Calculated properties

| formula | system | functional | remark | width of a shear stacking boundary according to the Frenkel-Kontorova model [nm] |
|---|---|---|---|---|
| stack of two identically oriented BN monolayers gliding from the Ab Bc to the Ab Ca arrangement | under +2% biaxial strain, stacking listed bottom to top, anions in uppercase | rev-vdW-DF2 | the same calculation in r2SCAN+rVV10 missed its lab check; sensitive to the choice of valence shells | 6.70 |